First-principles data

am-Ga2O3, Ga atom (bonded to 4 O; 3.90 Å from the defect) at an O vacancy with one H 2.6 Å away (charge -1; as H on metal; the missing O was bonded to 4 Ga; the metals nearest to the vacant site are Ga at 1.5 Å, Ga at 1.8 Å, Ga at 2.3 Å, Ga at 2.3 Å and Ga at 3.3 Å) by LAK on r²SCAN geometries (remark: such values missed their lab check; a learned potential made the glass; metals trap two of the electrons) => quadrupole coupling C_Q of ⁷¹Ga -20.3 MHz
amorphous Ga-Zn mixed oxide with a molar Ga-to-Zn ratio of 5:1, Ga atom (bonded to 4 O; 3.12 Å from the defect) at an O vacancy holding one H (charge +1; as H on metal; the missing O was bonded to 3 Ga; nearest metals Ga at 1.8 Å, Ga at 2.3 Å, Ga at 3.1 Å, Zn at 3.1 Å and Ga at 3.5 Å) by r²SCAN (remark: such values missed their lab check; a learned potential made the glass) => quadrupole coupling C_Q of ⁷¹Ga 35.3 MHz, field-gradient asymmetry η 0.22
amorphous Ga-Zn oxide (Ga:Zn = 2:1), Ga atom (bonded to 4 O at 1.82 to 1.88 Å) (the 4th highest in coupling of 4 such), defect-free, quenched sample 3 by r²SCAN with semicore states (remark: such values missed their lab check; a learned potential made the glass) => quadrupole coupling C_Q of ⁷¹Ga -15.9 MHz
a-In–Ga–Zn–O with cation ratio In:Ga:Zn = 1:4:1, Ga atom (bonded to 5 O; 2.91 Å from the defect) at an O vacancy holding two H (charge +2; as one H on metal and a hydroxyl; the missing O was bonded to 1 In, 1 Ga and 1 Zn; nearest metals Ga at 2.1 Å, Zn at 2.2 Å, In at 2.7 Å, Ga at 2.8 Å and Zn at 3.1 Å) by HSE06 on r²SCAN geometries (remark: such values missed their lab check; a learned potential made the glass) => quadrupole coupling C_Q of ⁷¹Ga -15.8 MHz
amorphous In-Ga mixed oxide with a molar In-to-Ga ratio of 1:5, Ga atom (bonded to 4 O; 2.87 Å from the defect) at an O vacancy (charge 0; the missing O was bonded to 3 Ga; nearest metals Ga at 1.5 Å, Ga at 1.8 Å, Ga at 2.4 Å, Ga at 2.9 Å and In at 3.6 Å) by r²SCAN (remark: such values missed their lab check; a learned potential made the glass) => quadrupole coupling C_Q of ⁷¹Ga 13.4 MHz, field-gradient asymmetry η 0.60
amorphous In-Ga mixed oxide with a molar In-to-Ga ratio of 1:2, Ga atom (bonded to 4 O; 3.61 Å from the defect) at an O vacancy holding one H (charge -1; as H on metal; the missing O was bonded to 2 Ga; nearest metals Ga at 1.4 Å, Ga at 1.7 Å, Ga at 2.6 Å, In at 2.9 Å and In at 3.5 Å) by r²SCAN (remark: such values missed their lab check; a learned potential made the glass; metals trap two of the electrons, and in HSE06 such forms are almost never as stable as charge +1) => quadrupole coupling C_Q of ⁷¹Ga 14.3 MHz, field-gradient asymmetry η 0.54
amorphous In-Ga-Zn oxide (In:Ga:Zn = 2:3:1), Ga atom (bonded to 4 O; 3.66 Å from the defect) at interstitial H (charge -1; as H on metal; nearest metals Ga at 1.5 Å, Ga at 2.5 Å, Ga at 2.7 Å, In at 2.9 Å and In at 3.2 Å) by HSE06 on r²SCAN geometries (remark: such values missed their lab check; a learned potential made the glass; usually not the lowest form at this charge) => quadrupole coupling C_Q of ⁷¹Ga -20.8 MHz